We ran HSE06 on the (Ca_Ga–Mn_Ga) defect complex in wurtzite GaN (P6_3mc, no. 186) (charge 0, spin 3/2, about Cs symmetry, nucleus: Ga with 4 N at 1.93 to 1.95 Å, 3.23 Å from the atom with the most spin, mean of 2 alike) (remark: the isotropic part lacks core polarization) and found that its gallium-69 hyperfine parameter along the principal axis of weakest coupling is 17.5 MHz, its middle principal value of A(⁶⁹Ga) by magnitude is 18.7 MHz and its ⁶⁹Ga principal hyperfine coupling constant (largest in magnitude) is 23.2 MHz.